Calculated properties

Formula, Space group, System, Functional, Remark, Result
all-amorphous Al2O3-on-InGaZn4O7 stack, -, O atom (bonded to 2 Al at 1.77 to 1.82 Å and 1 In at 2.32 Å; bonded to the added In; 1.8 Å into the amorphous Al2O3 from the interface) at In on Al's site (charge 0; 2.1 Å into the amorphous Al2O3 from the interface) in a stack, DFT-HSE06, one small model of the interface, ground-state IAO charge of O -0.91 e
the reaction RuOF4* → RuF4* + O* on Ru(0001) precovered with 5.9 CH3 per nm², -, 1.02 nm² cell, optB88-vdW//rev-vdW-DF2, the same calculation in rev-vdW-DF2 missed its lab check on clean surfaces' barriers, "transition-state energy relative to the adsorbed reactant 0.17 eV; change in apparent activation energy relative to the clean surface, both measured from the gas phase 0.15 eV"
Al(CH3)2Cl* → Al(CH3)2* + Cl* over Al-terminated Al3Ta(110) in the presence of 3.6 N(CH3)2 per nm², -, surface cell area 1.4 nm², harmonic transition-state theory on RPBE//rev-vdW-DF2, "the layer rearranges into a higher form than its reference, and a lower one may exist; may be too fast, as any rise to the separated fragments isn't counted", "log10(s_r) at 300 °C, with s_r the reactive sticking coefficient without blocking by the layer -20.0"
ligand-exchange pathway from PtF6 + SiH2Cl2 to PtClF5 + SiH2ClF in the gas phase, -, -, ωB97M-V//ωB97X-D3(BJ), not checked against measurements; a lower saddle may exist; strong spin-orbit coupling is left out, "TS enthalpy at 298 K vs. separated reactants (triplet path, step 1 of 2) -82.6 kJ mol⁻¹"
N2 interstitial in amorphous Ga-Zn oxide with a cation ratio of Ga:Zn = 5:1, -, mean over sites beside voids, DD-PBE0, a learned potential made the glass; not checked against measurements; a lower hop is often missed; one hop doesn't show how mobile it is, lowest barrier for an elementary N2 migration step at charge 0 1.81 eV
m-HfO2, -, "substitutional aluminum impurity at the hafnium site next to interstitial lithium (Al_Hf–Li_i), charge +1, spin 1/2, about C1 symmetry, nucleus: Li with 5 O at 1.88 to 2.08 Å, 1 Al at 2.41 Å and 2 Hf at 2.76 to 2.84 Å, part of the defect, 1.92 Å from the atom with the most spin", PBEsol on HSE06 geometries, -, isotropic HFCC of ⁷Li -2.06 MHz; anisotropic ⁷Li hyperfine constant b (A∥ = a + 2b) 1.71 MHz; nuclear quadrupole coupling constant of lithium-7 0.17 MHz; site spin magnetisation (Voronoi-cell integration) -0.003 electrons
amorphous In-Ga-Zn-O (In:Ga:Zn = 3:2:1), -, "Zn atom (with a share of the trapped electrons; neighbours O at 2.01, 2.09 and 2.11 Å; nearest metal Ga at 2.65 Å; 1.59 Å from the defect) at an O vacancy (charge 0; the missing O was bonded to 1 In, 1 Ga and 1 Zn; nearest metals Zn at 1.6 Å, Ga at 1.6 Å, In at 2.2 Å, Ga at 3.2 Å and Ga at 3.7 Å)", DFT-r2SCAN, not checked against measurements; a learned potential made the glass; with the core hole its sign may differ, initial-state Zn 1s binding energy relative to the average for zinc in the defect-free film 0.89 eV; initial-state Zn 1s core-level binding energy shift relative to the same atom in the defect-free structure 0.57 eV
a Ge dangling bond (backed by two Si and one Ge) with added OH near the interface of SiO2 on relaxed Si0.5Ge0.5(001), -, 0.9 Å into the Si0.5Ge0.5 from interface 1, TASK, one site in one model; shallow levels aren't counted; a lower structure may be missing, stable charge state across the Si0.5Ge0.5 band gap 0.00 e
O4SnZn2, #91, "substitutional titanium impurity at the zinc site (Ti_Zn), substitutional 4a site bonded to 6 O, mean bond length at the site 2.13 Å, chemical-potential limit that minimises the formation energy, μ_Ti − μ_Ti(elemental) = -4.46 eV, μ_Zn − μ_Zn(elemental) = -0.48 eV", r²SCAN with HSE06 band edges + a polaron self-interaction correction, not checked against measurements, "formation energy (charge +1, Fermi level at VBM) -2.58 eV"
gas-phase reaction Mo(MeCp)(CO)(NO) + Si(OH)3(Si(OH)3) → Mo(Si(OH)3)2(MeCp)(CO)(NO), -, "second reactant: a molecular model of an oxygen vacancy, which is an Si-Si bond; surface modeled: silica", ωB97X-D3(BJ), -, "product-state d_Si–Si of the scissile bond after cleavage 2.97 Å; Mayer BO of the ruptured Si-Si bond at the product geometry 0.16; Mo-Si bond distance in the product (shorter new bond) 2.52 Å; shorter new Mo-Si bond in the product, Mayer bond order 0.74; r(Mo–Si) of the longer newly formed bond in the product 2.54 Å; product Mo-Si Mayer bond order, longer of the new bonds 0.80"
Ir(hfac)(CO)2 adsorbed on Ir(111) precovered with 5.6 CO per nm², -, "1.61 nm² cell, hfac: hexafluoroacetylacetonate", rev-vdW-DF2, -, "q_Bader(ads) -0.59 e; work function change upon adsorption, ΔΦ -0.05 eV; wavenumber of the stiffest harmonic adsorbate mode 2970 cm-1"
zinc-blende AlAs, #216, "substitutional indium impurity at the aluminum site next to the aluminum vacancy (In_Al–V_Al), lowest-energy state along the hop path", DFT-PBEsol, a rival form or path lies close; not checked against measurements, "lowest eigenvalue of the elastic dipole tensor in charge state -3, with the Fermi level at the VBM (positive for lattice expansion) -3.4 eV; second-largest principal value of the elastic dipole tensor P_ij at q = -3 with the Fermi level at the valence band edge (positive sign for expansion) -2.8 eV; highest principal component of the elastic dipole tensor, P_max (charge state -3, Fermi level at the valence band maximum, positive for expansion of the host) -2.2 eV"
amorphous Si3N4 surface terminated with 4.3 NH2 and 4.3 NH per nm², -, "etch step (*N)2(*NH)Si(NH2) + HCl(g) → (*N)2(*NH)SiCl + NH3(g) (HCl replacing NH2), reacting Si initially has N nearest neighbors at 1.71, 1.71, 1.81 and 1.85 Å and loses its bond to the one at 1.71 Å, 1.16 nm² cell", transition-state theory on RPBE//r²SCAN+rVV10, "r2SCAN+rVV10 missed its lab check on barriers; a higher saddle may lie on the way; its edge-sharing tetrahedra may be unusually reactive; one patch of a glass that a learned potential made; one site of one small amorphous model; the saddle covers only a later part of the step; the surface is metastable, as it has a lower form", log₁₀ of the barrier-crossing rate (s⁻¹ per free site) from the gas phase at 250 °C and 1 Torr -8.8; log₁₀ of the barrier-crossing rate (s⁻¹ per free site) from the gas phase at 600 °C and 1 Torr -4.3
the reaction Ni(CH3N(CH3)CH2C(CH3)O)(dmap)* → Ni(dmap)* + CH3N(CH3)CH2C(CH3)O* on Al-terminated NiAl(100), -, dmap: 1-dimethylamino-2-propoxide, r²SCAN+rVV10//rev-vdW-DF2, "this method puts whole depositions too far uphill; close to its periodic image, so may depend on the cell's size", ΔE of reaction with adsorbates at infinite separation -1.08 eV
clean Ti(0001) surface, -, "surface Ti atom (bonded to 9 Ti, and to Cl and Hf of the adsorbate; 0.1 Å above the adsorbate-free surface's top heavy atom; one of 4 alike) beside reacted HfCl4 (split into Cl2Hf (on Ti) and 2 × Cl (on Ti)), coverage 0.84 × 10¹⁴ cm⁻²", r²SCAN+rVV10, other products may be lower, length of the shortest titanium–titanium bond 2.72 Å; maximum Ti–Ti bond length 3.11 Å; substrate–adsorbate bond distance d(Ti–Cl) 2.49 Å; substrate–adsorbate bond distance d(Ti–Hf) 3.29 Å
amorphous gallium zinc oxide with an atomic Ga:Zn ratio of 2:1, -, metal with a share of the trapped electrons at interstitial H (charge -1; with two electrons trapped on metals), HSE06 on r²SCAN geometries, such values missed their lab check; a learned potential made the glass; some sites aren't minima in HSE06; most sites include a lasting rearrangement of the glass, gallium-71 quadrupolar coupling magnitude C_Q averaged across 39 sites where the atom is gallium 27.8 MHz; lower end of the range of unsigned ⁷¹Ga quadrupole couplings C_Q at 39 such gallium sites 12.9 MHz; magnitude of the strongest ⁷¹Ga NMR quadrupolar coupling C_Q among 39 such Ga sites 51.9 MHz; 1σ scatter in the magnitude of C_Q(⁷¹Ga) over 39 sites occupied by Ga 8.9 MHz; ⁷¹Ga mean absolute C_Q over 34 sites bonded to 3 O 26.7 MHz; ⁷¹Ga mean absolute C_Q over 3 sites bonded to 4 O 26.3 MHz
surface reaction SiH2Cl2_ad → SiHCl2_ad + H_ad on Si-terminated Mo3Si(110) in the presence of 7.4 coadsorbed Br per nm², -, surface cell area 1.35 nm², RPBE//rev-vdW-DF2, "the saddle has no imaginary mode on a rigid slab; the layer rearranges into a higher form than its reference, and a lower one may exist; the reactant is unbound in this method, so this means little", transition-state energy relative to the adsorbed reactant 2.10 eV
the reaction Si3H8* → SiH3SiH2SiH2* + H* on Si-terminated TaSi2(10-12) precovered with 6.5 I per nm², -, 1.53 nm² cell, RPBE//rev-vdW-DF2, "the surface itself rearranges; the search may have missed a lower arrangement of the layer; the barrier may be far too high, as the top wasn't joined to the reactant; no saddle, as the path falls straight to the products; further bonds break past the saddle", "apparent activation energy along the proposed path, relative to the reactant in the gas phase 3.21 eV"
Al3Ti, #139, "He_i migration, fastest in-plane direction within (001), 1 bar He, dilute limit, no compound formation", r²SCAN+rVV10 + harmonic transition-state theory on rescaled r²SCAN geometries and vibrations, not checked against measurements, base-10 logarithm of the permeability in atoms per meter per second at 100 °C -40.4; base-10 logarithm of the permeability in atoms per meter per second at 400 °C -14.7; base-10 logarithm of the permeability in atoms per meter per second at 800 °C -2.8
amorphous gallium zinc oxide with an atomic Ga:Zn ratio of 1:2, -, "O atom (bonded to 4 Zn at 1.91 to 2.08 Å), no defects, quench #4", DFT-r2SCAN, such values missed their lab check; a learned potential made the glass, ¹⁷O QCC (C_Q) -2.41 MHz; EFG tensor asymmetry 0.30
one Cu atom coadsorbed with 0.25 monolayer of I on Pt(111), -, -, RPBE, the same calculation in r2SCAN+rVV10 missed its lab check on metal adatoms; the added element's arrangement is assumed, adatom binding energy relative to the free atom (negative = bound) -3.075 eV
interstitial O near the interface of amorphous Al2O3 on amorphous InGa3Zn2O8, -, "0.2 Å into the amorphous InGa3Zn2O8 from interface 1, bonded to 1 O at charge +2, bonded to 2 Ga + 2 Zn at charge -2", DFT-r2SCAN, one site in one model; includes a wider rearrangement of the stack; the defect moves or rebonds away from this site; its depth differs with its charge; the same calculation in HSE06 missed its lab check, effective U for charge state 0 -0.02 eV
amorphous In-Ga-Zn-O (In:Ga:Zn = 1:4:1), -, "In atom (neighbours O at 2.04, 2.15, 2.18 and 2.18 Å; H at 1.80 Å; nearest metal Zn at 2.85 Å; 1.8 Å from the defect) at interstitial H (charge -1; as H on metal; nearest metals In at 1.8 Å, Ga at 2.2 Å, Ga at 2.5 Å, Ga at 2.7 Å and In at 2.8 Å)", r²SCAN ΔSCF, "not checked against measurements; a learned potential made the glass; usually not the lowest form at this charge; includes a lasting rearrangement of the glass; without the cell's charged background, about 0.2 eV higher per unit of positive charge", In 3d BE shift vs. mean In BE of the defect-free film -0.51 eV
CO adsorbed on the clean m-ZrO2(001) surface, -, "coverage 0.93 × 10¹⁴ cm⁻², molecular state", ωB97M-V//r²SCAN+rVV10, "the surface is metastable, as it has a lower form; a bond of the surface opens", binding energy to the surface (negative if bound) -1.14 eV